Mo5SiP2 in Immm by DFT (r2SCAN) -> interband ε2 (0.5 eV) 82, interband ε2 (0.75 eV) 59, interband ε2 (1 eV) 42, interband ε2 (1.25 eV) 28, interband ε2 (1.5 eV) 24, interband ε2 (2 eV) 22